DFT results

r²SCAN run on ZrFeCo in Imma finished: bulk modulus B0 = 146 GPa
r²SCAN run on La3SbI3 in I4132 finished: bulk modulus B0 = 28 GPa
PBEsol run on La2MgCo2 in Cmmm finished: bulk modulus B0 = 49 GPa
r²SCAN run on Co2AsTe2 in P63/mmc finished: bulk modulus B0 = 31 GPa
r²SCAN run on Er3Co2Ga9 in Immm finished: bulk modulus B0 = 101 GPa
r²SCAN run on Sm8HfPd7Sb16 in I-4m2 finished: bulk modulus B0 = 74 GPa
r2SCAN+rVV10 run on Ag2ZnSnTe2Se2 in C2 finished: bulk modulus B0 = 50 GPa
r2SCAN+rVV10 run on Li2TeCl6 in P-31m finished: bulk modulus B0 = 17 GPa